GaN channel with an a-Sc<sub>0.8</sub>La<sub>0.2</sub>O<sub>1.09</sub>N<sub>0.27</sub> dielectric by r2SCAN with hybrid band edges (remark: a learned potential made the glass) => hole tunneling barrier -0.238 eV
GaN channel with an a-Zr<sub>0.9</sub>Ba<sub>0.1</sub>O<sub>1.38</sub>N<sub>0.35</sub> dielectric by r2SCAN with hybrid band edges (remark: a learned potential made the glass) => hole tunneling barrier 0.182 eV
crystalline V<sub>3</sub>MoC<sub>4</sub>/a-ZrO<sub>2</sub> stack, with 2 interfacial O atoms per nm² by r2SCAN with HSE06 band edges (remark: a learned potential made the glass; doubtful) => p-type SBH 3.981 eV
Ru<sub>3</sub>Al/a-ZrO<sub>2</sub> stack by r2SCAN with HSE06 band edges (remark: a learned potential made the glass; doubtful) => p-type SBH 3.702 eV
amorphous Er0.5Si0.5O1.07N0.46 on GaN by r2SCAN with hybrid band edges (remark: a learned potential made the glass; 4f levels left out) => hole tunneling barrier 0.22 eV
Au<sub>3</sub>Ca/a-Al<sub>2</sub>O<sub>3</sub> stack by r2SCAN with HSE06 band edges (remark: a learned potential made the glass; doubtful) => p-type SBH 4.49 eV
largely disordered AuBa/a-HfO<sub>2</sub> stack by r2SCAN with HSE06 band edges (remark: a learned potential made the glass; doubtful) => p-type SBH 4.608 eV
crystalline Hf3VN4 on amorphous Al2O3 with 2 O/nm² between them by r2SCAN with HSE06 band edges (remark: a learned potential made the glass; doubtful) => p-type SBH 4.526 eV
crystalline W3HfN4 on amorphous ZrO2 with 4.5 O/nm² between them by r2SCAN with HSE06 band edges (remark: a learned potential made the glass; doubtful) => p-type SBH 3.492 eV
crystalline Nb<sub>3</sub>VC<sub>4</sub>/a-Al<sub>2</sub>O<sub>3</sub> stack, with 4.5 interfacial O atoms per nm² by r2SCAN with HSE06 band edges (remark: a learned potential made the glass; doubtful) => p-type SBH 4.235 eV
crystalline MoTi/a-HfO<sub>2</sub> stack, with 4.5 interfacial O atoms per nm² by r2SCAN with HSE06 band edges (remark: a learned potential made the glass; doubtful) => p-type SBH 4.192 eV
CrSi3 on amorphous Al2O3 by r2SCAN with HSE06 band edges (remark: a learned potential made the glass; doubtful) => p-type SBH 4.141 eV